Formula  Case  Theory  ΔZPE for reactant adsorption [eV]  Zero-point energy correction to the reaction energy from separated reactants to separated products [eV]
hydroxylated β-Ga2O3(010), with 5.8 terminal OH and 5.8 bridging OH per nm²  etch step *Ga + *OH + HI(g) → *Ga-I + H2O(g) (HI turning OH into H2O), 1.37 nm² cell  r2SCAN+rVV10  0.03  0.05